FeTi3 in Pm-3n, no. 223 / r²SCAN / density of electronic states g(E) within roughly 0.4 eV on either side of the Fermi level: 1.575 states/eV per atom
Cu5Pd6Ge (0 1 0) surface in Cmmm, no. 65, slab thickness = 18.9 Å / BEEF-vdW (remark: doubtful: it includes the strain energy of another functional's geometry) / surface energy per unit area: 1.36 J m⁻²
AuIr2Y3Mg3, film, in (10-10) orientation,, ~13 Å thick, indexed on the ordered crystal's axes / GGA-PBEsol / lattice parameter along the a axis: 3.985 Å / b: 7.327 Å / mean distance to the closest neighbouring atom: 2.724 Å / vertical distance between the top and bottom atoms: 11.39 Å
AuSrF4 in I4/mcm, no. 140, neutral gold on the strontium site, 24 atoms/cell / r²SCAN / density of electronic states g(E) within roughly 0.4 eV on either side of the Fermi level: 0.438 states/eV per atom
Ga7P3Sb4 in Cm, no. 8, cadmium incorporated on the gallium sublattice (site 1 of 7), substitution level 1/21 / HSE / theoretical energy gap between occupied and unoccupied states: 0.000 eV
RuP3 (0 0 1) surface in P-1, no. 2, slab thickness = 3.6 Å / SOGGA / vacuum work function: 5.05 eV
AuHfN (1 0 0) surface in I4/mmm, no. 139, slab thickness = 3.9 Å / MACE-MPA-0 (machine-learned potential) / surface energy per unit area: 1.22 J m⁻²
Bi2Se3O10 in C2/c, no. 15, arsenic incorporated on the oxygen sublattice (site 4 of 5), substitution level 1/20 / r²SCAN / substitution energy: 4.01 eV